First-principles data

Q: What does hybrid DFT (HSE06) give for orthorhombic KSnH [Ama2, no. 40]?
A: The computed E_gap is 0.98 eV.